At the r2SCAN level, Cu2 Si1 Sr1 Te4 in I222 shows a mean atomic volume of 29.7 Å3/atom.